Computed values

[PBEsol] PbMgSeTe (R3m): hole effective mass (harmonic mean over directions) = 0.275 m_0, polycrystalline shear modulus in the Voigt-Reuss-Hill approximation = 26.19 GPa, modulus of elasticity (Hill average) = 67.24 GPa, elastic stiffness constant C11 = 83.49 GPa, elastic stiffness constant C12 = 32.60 GPa
[r2SCAN] Pb2Cd2SSe3 (Pm): hole effective mass (harmonic mean over directions) = 0.492 m_0
[TPSS] CaMgSi (F-43m) (remark: doubtful): hole effective mass (harmonic mean over directions) = 1.101 m_0
[r2SCAN] V2RuNiSn2 (I-42d): hole effective mass (harmonic mean over directions) = 0.569 m_0
[PBEsol] NaLiPd₃O₄ (Imm2): hole effective mass (harmonic mean over directions) = 0.642 m_0, polycrystalline shear modulus in the Voigt-Reuss-Hill approximation = 29.24 GPa, modulus of elasticity (Hill average) = 78.96 GPa, highest Γ-point phonon frequency of the simulation cell = 585.6 cm-1, ν_H = 0.350, longitudinal wave speed c_L in a polycrystal = 4.425 km/s
[LDA] CsAgSn₂O₃ (C2): hole effective mass (harmonic mean over directions) = 0.791 m_0
[PBEsol] Al6As5Sb (P-4m2) (remark: doubtful): hole effective mass (harmonic mean over directions) = 0.252 m_0
[PBEsol] Rb₂InLuS₄ (P2/m): hole effective mass (harmonic mean over directions) = 0.530 m_0, polycrystalline shear modulus in the Voigt-Reuss-Hill approximation = 26.17 GPa, modulus of elasticity (Hill average) = 66.35 GPa, ν_H = 0.268, longitudinal wave speed c_L in a polycrystal = 4.120 km/s
[mBJ] CsLaSeTe (R3m): hole effective mass (harmonic mean over directions) = 0.840 m_0
[r2SCAN+rVV10+SOC] In2S2Se (R-3m): hole effective mass (harmonic mean over directions) = 0.727 m_0
[rMS-RPBEl] TlCdRhI6 (P312): hole effective mass (harmonic mean over directions) = 1.171 m_0
[HSE06] Mg₃NCl₂I (Pm) (remark: doubtful): hole effective mass (harmonic mean over directions) = 0.654 m_0
[mTASK] Sb3O4Br (P4/mmm): hole effective mass (harmonic mean over directions) = 1.313 m_0, median optical transition energy = 6.894 eV
[r2SCAN+rVV10] Cs₂Zn₃Zr₂S₈ (P1̄) (remark: doubtful): hole effective mass (harmonic mean over directions) = 0.703 m_0
[PBEsol] K₂GaO₂F (P3̄m1) (remark: doubtful): hole effective mass (harmonic mean over directions) = 4.341 m_0
[PBEsol] La₃YSc₄S₁₂ (Pm): hole effective mass (harmonic mean over directions) = 0.447 m_0, polycrystalline shear modulus in the Voigt-Reuss-Hill approximation = 36.67 GPa, modulus of elasticity (Hill average) = 95.35 GPa, ν_H = 0.300, longitudinal wave speed c_L in a polycrystal = 5.588 km/s